## O3* → O2* + O* on Ru(10-15) at a TMM precoverage of 2.2 nm⁻², 1.35 nm² cell, tmm: trimethylenemethane
harmonic transition-state theory on rev-vdW-DF2 results
remark: this method missed its lab check on clean surfaces' barriers; the layer rearranges into a lower form than its reference; an adsorbed state may be short-lived; it may split as it lands; the layer has a lower arrangement that the search missed; the layer rearranges into a higher form than its reference, and a lower one may exist; the search may have missed a lower arrangement of the layer; the barrier may be far too high, as the top wasn't joined to the reactant; no saddle, as the path falls straight to the products; further bonds break past the saddle
log10 of the site-normalized backward rate constant in s⁻¹ at unit coverages, 300 °C: -21.4